When a Vac_Rb^0 center in monoclinic Rb2Ag2ZrSe2Te2 [C2] (36-atom host supercell) is calculated with DFT-HSE06, the calculated largest spacing between adjacent energy levels near the Fermi level is 2.446 eV and the calculated E_gap (HOMO-LUMO) is 0.000 eV. We ran DFT-HSE06 on a nanosheet of ordered In0.875Ga0.125Se and found that its calculated largest spacing between adjacent energy levels near the Fermi level is 2.306 eV and its calculated E_gap (HOMO-LUMO) is 2.306 eV.